| compound | case | functional | ΔHf [eV atom⁻¹] |
|---|---|---|---|
| paraguanajuatite (Bi2Se3) | 2D sheet, layer number N = 1 | MACE-MPA-0+D3(BJ) (machine-learned potential) | -0.38 |